r2SCAN+rVV10 with HSE06 band edges run on P4/mmm TiAl(101) on P3121 GaPO4(10-10), fit 3 (remark: this method failed a lab check: a barrier's change between two metals on one substrate) finished: electron barrier = 0.615 eV, hole barrier = 6.10 eV
r2SCAN+rVV10 run on film of cubic zinc sulfide (110) on orthorhombic lanthanum ferrite (001), lattice match 2 finished: work of separation = 1.17 J/m², shortest distance across = 1.98 Å, interface dipole = 1.43 eV
r2SCAN+rVV10 run on film of cubic VRh3(111) on rhombohedral Sr3P2O8(0001) finished: shortest distance across = 2.25 Å, interface dipole = 3.95 eV
r2SCAN+rVV10 run on film of orthorhombic calcium scandate (001) on cubic gallium nitride (100), lattice match 2 finished: work of separation = 3.13 J/m², shortest distance across = 1.86 Å, interface dipole = -3.68 eV
r2SCAN+rVV10 run on calcium oxide (001) covered by tantalum(110) finished: spacing = 2.50 Å
HSE06 with r2SCAN's spin-orbit shift run on monolayer tin disulfide stacked on monolayer gallium selenide finished: computed lower sheet's gap = 2.98 eV, computed upper sheet's gap = 2.46 eV
r2SCAN+rVV10 with HSE06 band edges run on Fdd2 Ba3P4(110) on C2/m Ga2O3(100) finished: valence offset (film less substrate) = 3.79 eV, conduction offset (film less substrate) = 0.698 eV
r2SCAN+rVV10 run on film of orthorhombic tungsten diphosphide (021) on cubic silver(111) finished: work of separation = 1.63 J/m², shortest distance across = 2.41 Å, contact potential = 0.906 eV
r2SCAN+rVV10 with HSE06 band edges run on Sr-terminated strontium hafnate (010) covered by cobalt aluminide (110) finished: electron barrier = 2.71 eV
r2SCAN+rVV10 run on film of monoclinic Cu6Sn5(110) on cubic potassium hydride (100) finished: shortest distance across = 1.61 Å, interface dipole = 3.06 eV
r2SCAN+rVV10 run on Fm-3m InTe(100) on P21/c Ba2TiO4(001), fit 2 (remark: this method failed a lab check: work of separation) finished: work of separation = 0.489 J/m²
r2SCAN+rVV10 run on Pna21 MgGeN2(010) on P2/c Lu2WO6(100) finished: work of separation = 1.47 J/m², shortest distance across = 2.04 Å, interface dipole = 0.925 eV
r2SCAN+rVV10 with HSE06 band edges run on cubic silver(110) on tetragonal potassium tetrachloroplatinate (100) (remark: this method failed a lab check: a barrier's change between two metals on one substrate) finished: electron barrier = 0.827 eV, hole barrier = 2.24 eV
r2SCAN+rVV10 with HSE06 band edges run on Fd-3m Ge(110) on I-42d CdSnP2(110) finished: valence offset (film less substrate) = 0.803 eV, conduction offset (film less substrate) = 0.275 eV
r2SCAN+rVV10 run on film of tetragonal zinc fluoride (110) on tetragonal cadmium germanium arsenide (101) finished: work of separation = 0.493 J/m², shortest distance across = 2.30 Å, interface dipole = 0.692 eV
r2SCAN+rVV10 with HSE06 band edges run on monolayer CH stacked on monolayer MoSTe finished: electron barrier from the lower sheet into the upper = 2.17 eV